DFT results

Q: What does HISS give for NaLiIn2Te4 [No. 82] (+3% shear, axes [001] and [100])?
A: The calculated band gap is 2.42 eV.

Q: What does WC give for zirconium monotelluride [No. 129]?
A: The calculated band gap is 0.00 eV.

Task: estimate the HSE06 result for Mg4S2SeTe [No. 38].
Answer: volume 26.1 Å³ per atom

Q: What does MS0 give for In2AlGaSe4 [Cm] (remark: doubtful: it includes the strain energy of another functional's geometry)?
A: The formation energy is -0.58 eV per atom.

Q: What does PBEsol give for RbKAu2C4 [No. 115]?
A: The mean electronic relative permittivity is 4.194, the long-wavelength refractive index (mean over directions) is 2.048 and the birefringence (extraordinary less ordinary index) is -0.416.

Q: What does LDA give for Zr2IrNi3 [No. 166]?
A: The density of states within about 0.2 eV of the Fermi level is 0.864 states/eV per atom.

Q: What does rigid-ion Morse (force field) give for NaCl-type barium oxide ((110) biaxial strain, ε = -0.5%)?
A: The energy relative to the unstrained cell is 0.333 meV/atom and the mean in-plane stress, positive in tension is -0.516 GPa.

Task: estimate the DSH result for GeBiSe3 [P-31m].
Answer: calculated band gap 1.01 eV

Q: What does PBEsol give for TlGaCl6 [R-3] (remark: doubtful)?
A: The mean electronic relative permittivity is 5.449 and the long-wavelength refractive index (mean over directions) is 2.334.

Q: What does PBEsol give for B6NP5 [No. 25]?
A: The bulk modulus is 183 GPa.

Task: estimate the LDA result for Zr3S4Te2 [No. 156].
Answer: density of states within about 0.2 eV of the Fermi level 0.273 states/eV per atom

Q: What does Stillinger-Weber (force field) give for CdZn4Se2Te3 [No. 160]?
A: The volume is 27.1 Å³ per atom.